Calculated properties

PBEsol on HSE06 geometries gives Co_Zr in monoclinic zirconia (charge +1, spin 2, about C1 symmetry, nucleus: Co with 6 O at 1.73 to 2.19 Å, part of the defect and with the most spin) (remark: transition-metal guests' couplings missed their lab check; a lower, rearranged state exists; the ground state is unsure; another electronic state than HSE06's; the orbital term is left out, and may be large) an isotropic ⁵⁹Co hyperfine coupling a of -70.2 MHz and an axial ⁵⁹Co hyperfine coupling b (A∥ = a + 2b) of 4.59 MHz. r2SCAN on HSE06 geometries gives Co_i in α-alumina (space group R-3c) (charge +1, spin 1, about S6 symmetry, nucleus: Co with 6 O at 2.05 Å and 2 Al at 2.18 Å, part of the defect and with the most spin) (remark: transition-metal guests' couplings missed their lab check; the orbital term is left out, and may be large; in a test radical the isotropic part was over 25% off the all-electron value) an isotropic ⁵⁹Co hyperfine coupling a of -168 MHz and an axial ⁵⁹Co hyperfine coupling b (A∥ = a + 2b) of -18.7 MHz.